Computed values

Compound  Symmetry  Method  Calculated band gap [eV]  observed
L12 Pt3In  Pm-3m, #221  SG4  0.00  band gap = 0 eV (Cu3Au type, a metal, no gap)
Al2SnTe  I-42d  HSE06  1.66  -